First-principles data

Within HISS, a rhodium interstitial defect (Rhᵢ) in monoclinic HfO₂ (M_tot = 0 μ_B at q = +1, M_tot = 1 μ_B at q = 0) (remark: one charge is never the lowest (negative U); a lower electronic state was found; the host also self-traps holes; such values missed their lab check) is found to have a vertical emission energy for radiative capture of a hole by the defect in charge state 0 of 3.44 eV.
Within optB88-vdW//rev-vdW-DF2, the reaction SiH3OH* → SiH3* + OH* on Mo(111) (remark: the same calculation in rev-vdW-DF2 missed its lab check; it probably has a faster way to split; only an estimate, as no saddle converged) is found to have an Ea from the adsorbed reactant of 0.14 eV and an energy of the activated complex relative to the reactant in the gas phase of -1.61 eV.
Within harmonic transition-state theory on rev-vdW-DF2, SiCl₃OC(CH₃)(CHC(CH₃)(O))(ads) → SiCl₂OC(CH₃)(CHC(CH₃)(O))(ads) + Cl(ads) on NiSi₂(111) (Si-terminated) (remark: this method missed its lab check on barriers) is found to have a log10 of the backward rate constant in site⁻¹ s⁻¹ at 300 °C and unit coverages of -4.0 and a log10 of the reaction probability per gas-surface collision at 300 °C of -0.6.
1,2,4-triazole adsorbed on bare Cu(111) (intact molecule, surface coverage 1.14 nm^-2) was studied in r2SCAN+rVV10, where its shortest N-Cu bond length between adsorbate and surface equals 2.01 Å, its largest Δr(C–N) upon adsorption equals -0.013 Å, its largest Δr(N–H) upon adsorption equals 0.013 Å and its largest Δr(C–H) upon adsorption equals 0.001 Å.
Within PBEsol, rutile TiO2 ((111) film clamped to the lattice of MoO2, space group C2/c, the ideal rutile cell's axes a ≤ b, single domain at 0 K and fixed strain) (remark: the same calculation in r2SCAN+rVV10 missed its lab check; undoped rutile TiO2 comes out much too soft) is found to have an effective out-of-plane k value over ±1 MV/cm of 122, an out-of-plane induced polarization at 1 MV/cm of 10.67 μC/cm² and an out-of-plane Wst at 1 MV/cm of 5.24 J/cm³.
Within PBEsol, Ti5 cluster adsorbed on clean ZrN(100) (lowest-energy structure found, unreacted with the surface) (remark: the same calculation in r2SCAN+rVV10 missed its lab check) is found to have a per-atom dissociation energy of the supported cluster into isolated adatoms of 1.13 eV, a single-atom removal energy, referenced to an isolated adatom on the surface of 1.01 eV, an excess energy per atom relative to the bulk metal of 0.84 eV, a mean adsorption energy per atom relative to free atoms (positive = exothermic) of 4.98 eV and a fragmentation energy into adsorbed clusters of 3 and 2 atoms of 2.04 eV.
Within PBEsol, the band of the rock of CH3 bonded to N (mixed with the antisymmetric deformation of CH3 bonded to N; the highest in wavenumber of 3 such; one mode per cell) at the reacting site after the step SiMe3(NMe2) → SiMe3* + NMe2* on clean p(2×2)-reconstructed Si(100) surface with asymmetric dimers (1.2 nm² surface cell) (remark: not checked against measurements; the product may have lower forms; rough, from few k-points) is found to have an IIR per cell (in-plane, x + y) of 100 km/mol.
Titanium replacing boron (Ti_{B}) in zinc blende BN was studied in r2SCAN with HSE06 band edges (remark: such peaks were too low in GaN; this method missed its lab check on levels), where its emission peak energy for radiative hole capture in charge state 0 equals 3.14 eV.
The reaction Ru(tmm)(CO)3 → Ru(tmm)(CO)2* + CO (Ru(tmm)(CO)3 = tricarbonyl(trimethylenemethane)ruthenium) at a full inhibitor layer of butyl(dimethylamino)dimethylsilane (bound by SiMe2(nBu)(NMe2) + H* → SiC6H15* + C2H7N; 0.7 per nm²) on methyl-functionalized amorphous SiO₂ (model of SiOCH) with 2.8 Si-CH₃/nm² and 1.4 OH/nm² (1.45 nm² slab cell, gas phase at 10 Pa) was studied in transition-state theory on ωB97M-V//r2SCAN+rVV10 (remark: not checked against measurements; from a constrained structure, not a true saddle; one patch of a glass that a learned potential made; the slab may have a lower form; with estimated vibrations), where its log10 of the net rate per site in s⁻¹ at 150 °C, ignoring competing reactions equals -14.3, its log10 of the net rate per site in s⁻¹ at 250 °C, ignoring competing reactions equals -11.7 and its log10 of the net rate per site in s⁻¹ at 350 °C, ignoring competing reactions equals -9.9.
The reaction Si-O + H2O → Si-OH + H-O of one molecule with one Si-O bond in SiO₂ glass with six Si atoms per OH group (represented by Si₃₆O₇₅H₆) (single typical site: bond length 1.61 Å, Si under attack with 4 O neighbors, departing O with 2 Si neighbors and a bond angle of 171°) was studied in r2SCAN on r2SCAN+rVV10 geometries (remark: the same calculation in r2SCAN+rVV10 missed its lab check on reaction energies; the glass is a bond-switching model), where its ΔrE relative to the infinitely separated molecule and glass, negative if exoergic equals 0.04 eV.
the aqueous equilibrium [NbO(OH)4(H2O)]⁻ + C2H5NO2 ⇌ [NbO(C2H4NO2)(OH)3]⁻ + 2 H2O (ligand, in any protonation state: glycinate) was studied in PBE0-D3(BJ)/SMD//B3LYP-D4 with no outer waters (remark: not checked against measurements, and ωB97M-V/SMD's mean absolute error on binding constants is 8.1 log units), where its logarithm of the equilibrium constant (log_10 K) at 25 °C equals 6.2.
A Zn atom (bonded to 4 O at 1.99 to 2.02 Å; 1.0 Å into the amorphous InGa3Zn2O8 from the interface) in a stack of amorphous HfO2 on amorphous InGa3Zn2O8 was studied in r2SCAN ΔSCF on HSE06 geometries (remark: atoms' shifts narrowly missed their lab check; one small model of the interface), where its Zn 2p core-level shift with respect to the mean binding energy in the a-InGa₃Zn₂O₈ interior equals 0.09 eV.
A vacant oxygen site (Va_{O}) in bixbyite In₂O₃ (Ia-3) (charge +1, spin 1/2, about C1 symmetry, nucleus: In with 6 O at 2.13 to 2.22 Å, 6.74 Å from the atom with the most spin) was studied in PBEsol on HSE06 geometries (remark: probably depends on the cell's size), where its NQCC of ¹¹⁵In equals -115 MHz and its net unpaired spin inside the atomic Voronoi polyhedron equals 0.008 electrons.
Within scalar-relativistic CCSD(T), the isolated neutral Be–Na diatomic system (most stable electronic state found, E = 0 for the dissociated atoms) (remark: not checked against measurements) is found to have a pair interaction energy at an interatomic distance of 2 Å of 1.170 eV, a pair interaction energy at an interatomic distance of 2.2 Å of 0.506 eV, a pair interaction energy at an interatomic distance of 2.4 Å of 0.139 eV and a pair interaction energy at an interatomic distance of 2.6 Å of -0.040 eV.
Within LDA, a rutile TiO₂ supercell (8 formula units) containing 1 oxygen vacancy and 2 Al substituting for Ti (configuration: lowest energy found, film: (110) pseudomorphic on RuO₂, space group: Cm, axes: ideal rutile with a ≤ b, single domain, 0 K, fixed strain) (remark: the same calculation in r2SCAN+rVV10 missed its lab check; the cell is polar, so this may be a frozen ferroelectric's response; undoped rutile TiO2 comes out much too soft) is found to have a mean static dielectric constant ε0 of 46.5, a static relative permittivity along the film normal of 33.0, a static dielectric constant along a of 33.1, a total (electronic + ionic) dielectric constant along b of 33.1 and a static dielectric constant along c of 73.5.
An O atom (of a hydroxyl; neighbours Ga at 1.93 Å (which has 4 O), Ga at 1.95 Å (5 O); H at 0.978 Å; 0.98 Å from the defect) at interstitial H (charge +1; as a hydroxyl; nearest metals Ga at 2.4 Å, Ga at 2.5 Å, Zn at 2.7 Å, Ga at 3.0 Å and Ga at 3.1 Å) in InGaZnO₄ with an amorphous structure was studied in LAK with a full core hole on r2SCAN geometries (remark: such values missed their lab check; a learned potential made the glass), where its O K-edge NEXAFS onset shift referenced to the same atom without the defect equals 2.29 eV and its O K-edge absorption centroid shift relative to the same atom without the defect equals 0.81 eV.